1. ThCr2Si2-type SrPd2Sb2 (I4/mmm), (101) surface, ending in Sr over Pd: DFT-r2SCAN work function Φ 2.10 eV